crystal & space group & case & method & remark & result \\
\hline
monoclinic VSn2S4Se2 & C2/m & 2D sheet, 1-layer & LDA & - & near-Fermi-level density of states (DOS, window half-width ≈ 0.2 eV) 0.556 states/eV per atom; spin polarization ratio near the Fermi energy 79.65 %; largest on-site spin moment 0.984 Bohr magnetons \\
tetragonal Ba-Y-Ag compound BaY2Ag3 & P4/mmm & (110) facet, thickness t = 5.2 Å & HSE06 & doubtful & near-Fermi-level density of states (DOS, window half-width ≈ 0.2 eV) 0.814 states/eV per atom \\
orthorhombic strontium ruthenium oxide (SrRuO3) & C222_1 & Pb-for-Sr substitution (10-fold site), 1/8 substitution & r2SCAN & - & unit-cell parameter a 5.608 angstrom; cell parameter along the b axis 9.599 angstrom; cell length c 9.360 angstrom; mean dopant–neighbour distance over the 10 closest atoms 2.744 angstrom; volumetric strain based on volume per atom 0.329 % \\
tetragonal Mg-La-Sn compound MgLaSn & I4/mmm & neutral La monovacancy, supercell size: 30 atoms, reference: pure elements & r2SCAN & - & E_f 3.51 eV \\
Rh2PtNiAl4 & R-3m & - & r2SCAN & - & unit-cell parameter a 4.208 angstrom; cell length c 20.65 angstrom \\
TiAl3-type VPt3 & - & Au-for-Pt substitution (site 1 of 2), 1/24 substitution & LDA & - & near-Fermi-level density of states (DOS, window half-width ≈ 0.4 eV) 0.937 states/eV per atom; spin polarization ratio near the Fermi energy 14.89 %; M_tot per cell 3.213 Bohr magnetons; largest on-site spin moment 0.608 Bohr magnetons \\
monoclinic K2RuO2F4 & C2/m & neutral K monovacancy, supercell size: 36 atoms, reference: pure elements & r2SCAN & - & E_f 5.45 eV \\
rhombohedral Ga4BAs4Sb & R3m & neutral As monovacancy (site 1 of 4), supercell size: 40 atoms, reference: pure elements & LDA & doubtful: it includes the strain energy of another functional's geometry & E_f 1.45 eV \\
triclinic Sc-Cu-Zn compound ScCu2Zn10 & P-1 & neutral B interstitial, 26-atom host supercell & r2SCAN+D3(BJ) & - & near-Fermi-level density of states (DOS, window half-width ≈ 0.4 eV) 0.236 states/eV per atom \\
NbO & Pm-3m & Rh substituting for Nb, 16.7% Rh & optB88-vdW & - & near-Fermi-level density of states (DOS, window half-width ≈ 0.4 eV) 0.398 states/eV per atom \\
Pt6Ni5P & Immm & - & r2SCAN+rVV10 & - & total magnetic moment per atom 0.46 Bohr magnetons per atom \\
cubic Hf-Co compound HfCo5 & F-43m & neutral Hf monovacancy, 24-atom host supercell & HSE06 & doubtful: the run may have ended in a false, metastable or unconverged electronic or spin state & spin polarization ratio near the Fermi energy 7.83 %; M_tot per cell 36.27 Bohr magnetons; largest on-site spin moment 2.268 Bohr magnetons \\
orthorhombic barium calcium zinc selenide (BaCaZnSe3) & Cmcm & Na-for-Ca substitution, 1/6 substitution & PBEsol & - & substitutional energy 3.12 eV \\
orthorhombic magnesium zinc sulfide (Mg2Zn3S5) & Imm2 & F-for-S substitution (next to 3 Mg and 1 Zn), 1/15 substitution & r2SCAN+D3(BJ) & - & M_tot per cell 1 Bohr magnetons; largest on-site spin moment 0.160 Bohr magnetons \\
hexagonal Pd-Cu compound Pd3Cu & P6_3/mmc & (10-10) facet, thickness t = 9.3 Å & LDA & - & work function φ 5.43 eV \\
SnGeTe2S2 & C2 & - & PBEsol & - & directional harmonic mean hole mass ⟨1/m_h*⟩⁻¹ 0.784 mₑ; ΔE_mix vs. I-4 SnGeS4 and I-4 SnGeTe4 14.55 meV atom⁻¹ \\